Calculated properties

r2SCAN run on Zr2Pt9Ge [P4/mmm] finished: electrons per atom (filled shells, Zr 4d) = 2.9, band centre from the Fermi level (filled shells, Zr 4d) = -4.07 eV, electrons per atom (filled shells, Pt 5d) = 9.0, band centre from the Fermi level (filled shells, Pt 5d) = -3.76 eV, electrons per atom (filled shells, Ge 4s) = 1.6, band centre from the Fermi level (filled shells, Ge 4s) = -9.24 eV
r2SCAN+rVV10 run on Cs8Au3Cl4F [R-3m] finished: nearest neighbours (Cs–F) = 3.24 Å, nearest neighbours (Cs–Cl) = 3.39 Å, nearest neighbours (Cs–Au) = 3.50 Å
r2SCAN run on V2Rh9Pt [P4/mmm] finished: energy of formation = -0.3 eV/atom
r2SCAN+U+rVV10 run on Na3Tl3MnBr8 [R-3m] finished: mean spins with what they induce (Mn) = 5 μB